Calculated properties

CH2CC on Si/Ti-terminated Ti5Si3(0001) by rev-vdW-DF2 (remark: the program warned about an electronic state) → shortest C–Ti bond length between adsorbate and surface 1.96 Å, shortest C–Si bond length between adsorbate and surface 2.28 Å, longest C-C bond length in the adsorbate 1.40 Å, longest C–H bond in the adsorbed species 1.10 Å